First-principles data

* Ru4WTi5 (space group P4/mmm): optB88-vdW density of states within about 0.2 eV of the Fermi level 0.517 states/eV per atom
* Hf4C3N (space group P4/mmm), (110) surface, 9.2 Å film: SOGGA density of states within about 0.2 eV of the Fermi level 0.170 states/eV per atom
* MgRhNiIn (space group F-43m), (110) surface, 8.8 Å film: BLYP (remark: doubtful: it includes the strain energy of another functional's geometry) surface energy 0.69 J/m2
* VNbO4 (space group Cmm2), (100) surface, 9.9 Å film: PBEsol density of states within about 0.2 eV of the Fermi level 0.414 states/eV per atom, spin polarisation near the Fermi level 37.07 %